Simulation summary

Formula, Space group, Functional, Remark, Result
BiMg6NSb, F-43m, LAK, -, DOS within ~0.2 eV of EF 0.432 states/eV per atom
HfNbSi2C4, P3m1, PET-OMat-S (machine-learned potential), without LO-TO splitting, maximum zone-center phonon frequency (no LO-TO splitting) 762 cm⁻¹
Bi4As2S3, P-3m1, SevenNet-l3i5+D3(BJ) (machine-learned potential), -, volume per atom 25.3 Å³ per atom
NiAs-type AlP, -, DFT-r2SCAN, -, DOS within ~0.2 eV of EF 0.126 states/eV per atom